DFT results

## SnRh3 (No. 194)
HSE06 results
calculated band gap: 0.00 eV

## Cd6SeTe5 (No. 156)
r²SCAN results
calculated band gap: 0.90 eV